First-principles data

r2SCAN+rVV10 gives initially bare amorphous-phase InGaZnO4 after a surface uptake of 12.0 × 10¹⁴ H atoms/cm² (simulation cell with a 1.16 nm² cross-section parallel to the surface) (remark: a rebuilt layer, which a real surface needn't reach; one patch of a glass that a learned potential made) a highest occupied level of the slab's upper half (relative to vacuum) of -5.37 eV and a lowest unoccupied level of the slab's upper half (relative to vacuum) of -3.49 eV.
r2SCAN+rVV10 predicts that clean m-HfO2(-111) (simulation cell with a 1.31 nm² cross-section parallel to the surface) has a highest occupied level of the slab's upper half (relative to vacuum) of -6.84 eV and a lowest unoccupied level of the slab's upper half (relative to vacuum) of -2.36 eV.
HSE06//r2SCAN+rVV10 gives rearranged NH2/NH-terminated amorphous Si3N4 after adsorption of 0.9 HF/nm² (simulation cell with a 1.16 nm² cross-section parallel to the surface) (remark: a rebuilt layer, which a real surface needn't reach; one patch of a glass that a learned potential made) a highest occupied level of the slab's upper half (relative to vacuum) of -5.54 eV and a lowest unoccupied level of the slab's upper half (relative to vacuum) of -0.81 eV.
r2SCAN+rVV10 predicts that a rearranged form of bare β-Ga2O3(010) (simulation cell with a 1.37 nm² cross-section parallel to the surface) has a highest occupied level of the slab's upper half (relative to vacuum) of -7.34 eV and a lowest unoccupied level of the slab's upper half (relative to vacuum) of -4.66 eV.
r2SCAN+rVV10 gives α-Al2O3(0001) following HBr adsorption on the bare surface to θ = 2.9 nm⁻² (simulation cell with a 1.37 nm² cross-section parallel to the surface) a highest occupied level of the slab's upper half (relative to vacuum) of -7.62 eV and a lowest unoccupied level of the slab's upper half (relative to vacuum) of -2.74 eV.
r2SCAN+rVV10 predicts that AlN(10-10), bare before modification, with each of 2.2 N per nm² replaced by 3 F (simulation cell with a 0.93 nm² cross-section parallel to the surface) has a highest occupied level of the slab's upper half (relative to vacuum) of -8.20 eV and a lowest unoccupied level of the slab's upper half (relative to vacuum) of -3.92 eV.
HSE06//r2SCAN+rVV10 gives initially bare bixbyite In2O3(111), after replacing 0.6 O per nm² by S (1.78 nm² cell) a highest occupied level of the slab's upper half (relative to vacuum) of -7.32 eV and a lowest unoccupied level of the slab's upper half (relative to vacuum) of -4.90 eV.
HSE06//r2SCAN+rVV10 predicts that the hydroxylated (0001) surface of wurtzite ZnO, bearing 5.6 bridging OH per nm², after uptake of 5.5 HCl per nm² (simulation cell with a 1.08 nm² cross-section parallel to the surface) (remark: a rebuilt layer, which a real surface needn't reach; the polar slab has an unscreened field) has a highest occupied level of the slab's upper half (relative to vacuum) of -7.89 eV and a lowest unoccupied level of the slab's upper half (relative to vacuum) of -5.04 eV.
HSE06//r2SCAN+rVV10 gives InP(110) (initially clean) + 0.7 HCl(ads) per nm² (simulation cell with a 1.47 nm² cross-section parallel to the surface) (remark: r2SCAN+rVV10 missed its lab check on level shifts) a highest occupied level of the slab's upper half (relative to vacuum) of -5.92 eV and a lowest unoccupied level of the slab's upper half (relative to vacuum) of -4.08 eV.
r2SCAN+rVV10 predicts that monolayer Cl-terminated Si(111) (one Cl per top Si atom) after uptake of a further 5.2 Cl atoms per nm² (simulation cell with a 1.15 nm² cross-section parallel to the surface) (remark: a rebuilt layer, which a real surface needn't reach; this method missed its lab check on level shifts) has a highest occupied level of the slab's upper half (relative to vacuum) of -6.20 eV and a lowest unoccupied level of the slab's upper half (relative to vacuum) of -4.96 eV.
r2SCAN+rVV10 predicts that Si0.5Ge0.5(100), with OH on each dimer's Si and H on its Ge, on alternate sides of the row, after replacing 3.3 OH per nm² by Cl (simulation cell with a 1.23 nm² cross-section parallel to the surface) (remark: one random arrangement of the alloy; this method missed its lab check on level shifts) has a highest occupied level of the slab's upper half (relative to vacuum) of -5.68 eV and a lowest unoccupied level of the slab's upper half (relative to vacuum) of -4.28 eV.
HSE06//r2SCAN+rVV10 gives hydroxylated rutile SnO2(110), with 4.7 terminal OH and 4.7 bridging OH per nm², after replacing 7.0 OH per nm² by Cl (simulation cell with a 1.29 nm² cross-section parallel to the surface) (remark: sensitive to the slab's thickness) a highest occupied level of the slab's upper half (relative to vacuum) of -7.66 eV and a lowest unoccupied level of the slab's upper half (relative to vacuum) of -6.04 eV.
HSE06//r2SCAN+rVV10 gives 4H-SiC(0001), with one H on each top Si atom, after adsorbing 6.1 O per nm² (simulation cell with a 0.98 nm² cross-section parallel to the surface) (remark: a rebuilt layer, which a real surface needn't reach; on the hexagonally stacked one of this polytype's two terraces; r2SCAN+rVV10 missed its lab check on level shifts; this coverage is unstable against its neighbours, or a lower structure was missed) a highest occupied level of the slab's upper half (relative to vacuum) of -4.96 eV and a lowest unoccupied level of the slab's upper half (relative to vacuum) of -1.65 eV.
HSE06//r2SCAN+rVV10 gives initially clean GaN(10-10) after adsorption of 12.2 F atoms per nm² (simulation cell with a 0.99 nm² cross-section parallel to the surface) (remark: a rebuilt layer, which a real surface needn't reach) a highest occupied level of the slab's upper half (relative to vacuum) of -7.06 eV and a lowest unoccupied level of the slab's upper half (relative to vacuum) of -4.12 eV.
r2SCAN+rVV10 gives a fluorine-terminated MgO(111) slab with 13.1 bridging F per nm², modified by substituting 2 F for each of 1.1 O atoms per nm² (simulation cell with a 0.92 nm² cross-section parallel to the surface) (remark: a rebuilt layer, which a real surface needn't reach) a highest occupied level of the slab's upper half (relative to vacuum) of -8.51 eV and a lowest unoccupied level of the slab's upper half (relative to vacuum) of -3.19 eV.
r2SCAN+rVV10 predicts that initially bare α-MoO3(010) with 1.5 × 10¹⁴ O atoms/cm² each replaced by 2 F (simulation cell with a 1.29 nm² cross-section parallel to the surface) (remark: the slab may be too thin) has a highest occupied level of the slab's upper half (relative to vacuum) of -9.03 eV and a lowest unoccupied level of the slab's upper half (relative to vacuum) of -7.00 eV.
HSE06//r2SCAN+rVV10 gives hydroxylated anatase TiO2(001), with 4.7 terminal OH per nm² (1.28 nm² cell) a highest occupied level of the slab's upper half (relative to vacuum) of -8.77 eV and a lowest unoccupied level of the slab's upper half (relative to vacuum) of -4.80 eV.
HSE06//r2SCAN+rVV10 gives Cl-substituted hydroxylated hexagonal La2O3(0001) (rearranged OH termination, 7.5 OH replaced per nm²) (simulation cell with a 1.20 nm² cross-section parallel to the surface) (remark: a rebuilt layer, which a real surface needn't reach) a highest occupied level of the slab's upper half (relative to vacuum) of -8.21 eV and a lowest unoccupied level of the slab's upper half (relative to vacuum) of -3.31 eV.